{"formula": "Ge2STe", "sg": "Pmn21, no. 31", "xc": "r2SCAN+rVV10", "lowest optical phonon frequency at Γ (imaginary shown as negative) [cm-1]": 32.37}